Simulation summary

Q: What does r2SCAN give for La2Zn5Si [Cmcm]?
A: The La 5d orbital occupancy per atom is 2.8, the centre of gravity of the occupied La 5d states with respect to the Fermi energy is -2.15 eV, the La 4f orbital occupancy per atom is 0.2, the centre of gravity of the occupied La 4f states with respect to the Fermi energy is -1.42 eV, the Zn 3d orbital occupancy per atom is 9.9 and the centre of gravity of the occupied Zn 3d states with respect to the Fermi energy is -7.37 eV.

Q: What does r2SCAN give for YCu4Sn [F-43m]?
A: The Y-site Vzz is 0.00 ×10²¹ V/m², the Cu-site Vzz is -5.42 ×10²¹ V/m², the EFG asymmetry parameter η at the Cu site is 0.00, the magnitude of the Cu quadrupole coupling constant is 28.8 MHz, the highest ν_NQR(Cu) is 14.4 MHz and the Sn-site Vzz is 0.00 ×10²¹ V/m².

Task: estimate the r2SCAN result for CaK₄O₁₂U₃ [Im3̄m, cubic].
Answer: electron density-of-states effective mass 18 m₀, 300 K effective density of conduction-band states NC 1.9e+21 cm⁻³, CB1–CB2 separation 0.00 eV, effective mass of holes 3.1 m₀, mdh* 11 m₀ and effective density of states at the valence band edge at 300 K 9.7e+20 cm⁻³

Q: What does r2SCAN give for HfRh₈ [I4/mmm, tetragonal]?
A: The mean atomic volume is 14.4 Å³/atom.

Task: estimate the r2SCAN with spin–orbit coupling result for AlCdSbTe [R3m, rhombohedral].
Answer: valence-band split-off energy 0.73 eV, spin splitting of the valence band 0.00 meV, spin splitting of the conduction band 0.00 meV and CB spin-splitting coefficient α 0.16 eV Å

Q: What does r2SCAN+rVV10 shifted to the HSE06 gap give for Ac₃Cs₃PaS₈ [R3̄m, rhombohedral]?
A: The long-wavelength limit of the optical refractive index n∞ is 2.00, the high-frequency dielectric constant is 4.00, the n at 589 nm is 2.08, the birefringence in the long-wavelength limit is 0.094, the optical anisotropy Δn (589 nm) is 0.121 and the optical absorption edge at 1 μm⁻¹ (direct transitions only) is 2.61 eV.

Q: What does r2SCAN give for B₆Fe₁₂La [R3̄m, rhombohedral]?
A: The heat of formation is -0.16 eV atom⁻¹.

Q: What does r2SCAN+rVV10 give for Ba₃Cl₈Sn [I4/mmm, tetragonal]?
A: The mean atomic volume is 30.9 Å³/atom.